{"formula": "Ba2GeS4", "sg": "Pnma", "case": "(001) surface, ending in Ba over 2 S", "xc": "r²SCAN+rVV10", "directionally averaged tensile surface stress [N/m]": 0.2}
{"formula": "Cs3MnO3", "sg": "P-1", "case": "(010) facet, Cs-terminated, with Cs and 2 O beneath", "xc": "r²SCAN+U", "remark": "The ionisation energy lies outside the usual range, so it may be wrong", "directionally averaged tensile surface stress [N/m]": 0.2}
{"formula": "LaPt2Zn3", "sg": "P6/mmm", "case": "(0001) facet, terminated by half a plane of Zn, with LaPt2 beneath", "xc": "DFT (r2SCAN)", "directionally averaged tensile surface stress [N/m]": 1.4}
{"formula": "A15 Nb3Te", "case": "(111) facet, terminated by half a plane of Te, with 3 Nb beneath", "xc": "DFT (r2SCAN)", "directionally averaged tensile surface stress [N/m]": 1.8}
{"formula": "Ba5Nb2O9(O2)", "sg": "C2/c", "case": "(110) facet, terminated by half a plane of Ba4O2, with O beneath", "xc": "DFT (r2SCAN)", "directionally averaged tensile surface stress [N/m]": 0.7}
{"formula": "RhSn4", "sg": "P3121", "case": "(0001) facet, terminated by half a plane of Sn, with Sn beneath", "xc": "DFT (r2SCAN)", "directionally averaged tensile surface stress [N/m]": 0.2}
{"formula": "CaIn", "sg": "Pm-3m", "case": "(110) facet, CaIn-terminated, with CaIn beneath", "xc": "DFT (r2SCAN)", "directionally averaged tensile surface stress [N/m]": 1.4}
{"formula": "half-Heusler LiAlSi", "case": "(100) facet, terminated by half a plane of Si, with LiAl beneath", "xc": "DFT (r2SCAN)", "directionally averaged tensile surface stress [N/m]": 0.1}
{"formula": "Gd2RuB6", "sg": "Pbam", "case": "(041) facet, B-terminated, with 2 B beneath", "xc": "DFT (r2SCAN)", "directionally averaged tensile surface stress [N/m]": 2.6}
{"formula": "ThPS", "sg": "P4/nmm", "case": "(001) surface, ending in S over Th", "xc": "DFT (r2SCAN)", "directionally averaged tensile surface stress [N/m]": 2.2}
{"formula": "epsilon-AuSn2", "case": "(001) facet, Sn-terminated, with Au beneath", "xc": "DFT (r2SCAN)", "directionally averaged tensile surface stress [N/m]": 0.3}
{"formula": "Li3PrBi2", "sg": "P-3m1", "case": "(10-10) facet, terminated by Li (out of LiBi), with Bi (out of LiBi) and LiPr beneath", "xc": "DFT (r2SCAN)", "directionally averaged tensile surface stress [N/m]": 0.6}
{"formula": "NiTi3S6", "sg": "R-3", "case": "(0001) facet, terminated by half a plane of Ni, with 3 S beneath", "xc": "DFT (r2SCAN)", "directionally averaged tensile surface stress [N/m]": -0.8}
{"formula": "Ni2RhTe6", "sg": "P-31m", "case": "(2-1-12) facet, terminated by 3 Te, with Ni2Rh beneath", "xc": "r²SCAN+rVV10", "directionally averaged tensile surface stress [N/m]": 0.8}
{"formula": "Sc3SiS2", "sg": "Immm", "case": "(011) facet, terminated by half a plane of Sc, with S, Sc and Si beneath", "xc": "DFT (r2SCAN)", "directionally averaged tensile surface stress [N/m]": -0.3}
{"formula": "rocksalt scandium monoselenide", "sg": "Fm-3m", "case": "(110) facet, terminated by half a plane of ScSe, with ScSe beneath", "xc": "DFT (r2SCAN)", "directionally averaged tensile surface stress [N/m]": 1.1}
{"formula": "TiVN2", "sg": "P4/mmm", "case": "(100) surface, ending in half a plane of VN over TiN", "xc": "DFT (r2SCAN)", "directionally averaged tensile surface stress [N/m]": 0.4}
{"formula": "BaCuScTe3", "sg": "Cmcm", "case": "(011) facet, Cu-terminated, with 2 Te beneath", "xc": "r²SCAN+rVV10", "directionally averaged tensile surface stress [N/m]": 0.7}
{"formula": "BaMgIn11", "sg": "C2/m", "case": "(001) surface, ending in half a plane of BaIn2 over 2 In", "xc": "DFT (r2SCAN)", "directionally averaged tensile surface stress [N/m]": 0.2}
{"formula": "YFe2Ge2", "sg": "I4/mmm", "case": "(101) facet, terminated by half a plane of Y, with Fe beneath", "xc": "DFT (r2SCAN)", "directionally averaged tensile surface stress [N/m]": -0.2}
{"formula": "Na3GeTe3", "sg": "P21/c", "case": "(010) facet, Na-terminated, with Te and Na beneath", "xc": "r²SCAN+rVV10", "directionally averaged tensile surface stress [N/m]": 0.1}
{"formula": "SrVN2", "sg": "P21/c", "case": "(100) facet, Sr-terminated, with N beneath", "xc": "DFT (r2SCAN)", "directionally averaged tensile surface stress [N/m]": 0.5}
{"formula": "Ho3GaS6", "sg": "Cmc21", "case": "(110) facet, S-terminated, with Ho beneath", "xc": "DFT (r2SCAN)", "remark": "4f levels left out", "directionally averaged tensile surface stress [N/m]": 0.6}
{"formula": "cubic Laves phase SrPd2", "case": "(100) facet, terminated by half a plane of Sr, with 2 Pd beneath", "xc": "DFT (r2SCAN)", "directionally averaged tensile surface stress [N/m]": 1.1}
{"formula": "Pd5In3", "sg": "Pbam", "case": "(201) surface, ending in Pd2In over PdIn", "xc": "DFT (r2SCAN)", "directionally averaged tensile surface stress [N/m]": 2.5}
{"formula": "Sr2Zn4InGe3", "sg": "P-4m2", "case": "(112) facet, Ge-terminated, with Zn beneath", "xc": "DFT (r2SCAN)", "directionally averaged tensile surface stress [N/m]": 1.0}
{"formula": "Y5SbTe5", "sg": "C2/m", "case": "(010) facet, Y5SbTe5-terminated, with Y5SbTe5 beneath", "xc": "r²SCAN+rVV10", "directionally averaged tensile surface stress [N/m]": 0.9}
{"formula": "RbYbS2", "sg": "R-3m", "case": "(10-14) facet, S-terminated, with RbYb beneath", "xc": "r²SCAN+rVV10", "directionally averaged tensile surface stress [N/m]": 0.6}
{"formula": "C7H7NO5U", "sg": "P-1", "case": "(01-1) surface, ending in H (out of CH) over H, C, half a plane of C, H, C, O, C (out of CH) and HN", "xc": "r²SCAN+rVV10", "directionally averaged tensile surface stress [N/m]": 0.1}
{"formula": "copper diselenite", "sg": "C2/c", "case": "(110) facet, O-terminated, with Se and 2 O beneath", "xc": "r²SCAN+rVV10", "directionally averaged tensile surface stress [N/m]": 0.2}
{"formula": "EuBi2O4Br", "sg": "P4/mmm", "case": "(102) facet, O-terminated, with O and Bi beneath", "xc": "DFT (r2SCAN)", "directionally averaged tensile surface stress [N/m]": 0.9}
{"formula": "SrTi4O8", "sg": "P-1", "case": "(011) facet, terminated by half a plane of O, with half a plane of O and Ti beneath", "xc": "r²SCAN+U", "directionally averaged tensile surface stress [N/m]": 1.2}